* HfO2 (amorphous, 6.7 surface F per nm²), F atom (bonded to Mo; one of 3 alike) of intact adsorbed MoF6, at a coverage of 0.84/nm²: r2SCAN on r2SCAN+rVV10 geometries (remark: one small patch, and a learned potential made the glass; the surface is metastable, as it has a lower form; a bond of the surface opens) ground-state Bader charge of F -0.54 e, peak-to-peak variation of the initial-state fluorine 1s shift among like atoms 0.19 eV